Computed values

According to TASK, B$_2$PAs (I-42d) has a hole conductivity effective mass (directional harmonic mean) of 0.218 m₀. At the PET-MAD-S 1.6+D3(BJ) (machine-learned potential) level, Ba$_4$SbTe$_2$I (I4/mmm) shows a second-order elastic constant C$_{44}$ of 10.71 GPa, a ν$_H$ of 0.250, a polycrystalline longitudinal elastic wave velocity v$_l$ of 3.183 km s⁻¹, a shear sound speed (polycrystalline) of 1.838 km s⁻¹ and an elastic Debye temperature θ$_D$ of 172.8 K. According to GW (G0W0 from r2SCAN), SiSn (P-3m1) (+1% uniaxial strain parallel to [11-20]) (remark: doubtful) has a calculated VBM–CBM gap of 0.7 eV. At the r2SCAN level, Zn$_7$STe$_6$ (R-3m) shows a near-Fermi-level density of states (DOS, window half-width ≈ 0.4 eV) of 0.371 states/eV per atom. According to r2SCAN, V4Al (Fmmm) has a ΔE$_f$ of -0.1 eV atom⁻¹. At the HSEsol level, Hf$_2$ZrCo$_3$ (P4/mmm) shows a calculated VBM–CBM gap of 0.0 eV. According to rVV10, 1T-NbSe2 (P-3m1) has a near-Fermi-level density of states (DOS, window half-width ≈ 0.2 eV) of 0.643 states/eV per atom and an average band velocity magnitude at E$_F$ of 4.312 10⁵ m/s. At the PBEsol level, Ga4Al2As3Bi3 (P3m1) shows a min. optical phonon freq. at Γ (imag. as negative) of 25.93 cm⁻¹.